{"formula": "reaction Ru(dmbd)(CO)2* → Ru(CO)2* + dmbd* on Ru(10-11)", "case": "dmbd: 2,3-dimethylbutadiene", "xc": "rev-vdW-DF2", "remark": "DFT didn't follow the whole path", "Ru-C distance in the transition state (breaking bond) [Å]": 2.89, "magnitude of the transition state's imaginary frequency (rigid slab) [cm-1]": 69, "net Bader charge on the adsorbate in the transition state [e]": -1.32, "zero-point correction to the forward barrier [eV]": -0.16}